At the r2SCAN meta-GGA level, the (010) face of orthorhombic HgZnS2 (Pna21, No. 33) (thickness t = 11.9 Å) shows a valence band maximum below the vacuum level of 6.08 eV. According to DFT (PBEsol), the (10-11) surface of KCaBr3 (R-3) (12.5 Å film) has a valence band maximum below the vacuum level of 6.18 eV. At the r2SCAN meta-GGA level, the (001) face of orthorhombic Lu2ZrO5 (Cmcm, No. 63) (thickness t = 16.1 Å) shows a valence band maximum below the vacuum level of 4.68 eV. According to sX-LDA, a sheet of Sn2PtS6 (R-3) (2 layers) has a valence band maximum below the vacuum level of 7.26 eV. According to DFT-LDA, a free-standing 2D crystal of monoclinic Bi2Sb2STe5 (Cm, No. 8) (2L) has a valence band maximum below the vacuum level of 5.14 eV. At the DFT (PBEsol) level, the (010) face of monoclinic RbBr2Cl (Cm, No. 8) (thickness t = 10.2 Å) shows a valence band maximum below the vacuum level of 6.29 eV. At the vdW-DF2 level, the (100) face of orthorhombic SrAu2SnS4 (I222, No. 23) (thickness t = 16.2 Å) shows a valence band maximum below the vacuum level of 5.96 eV. According to DFT (PBEsol), a thin film exposing the (010) face of GaAlN2 (approximately 8 Å thick, with In on the outermost Ga sites) has a valence band maximum below the vacuum level of 3.84 eV.